Q: What does SevenNet-l3i5 (machine-learned potential) give for Ga$_5$AlN$_6$ (#8) (biaxial ε$_∥$ = +2.4%, (010) plane)?
A: The volume is 12.0 Å³/atom.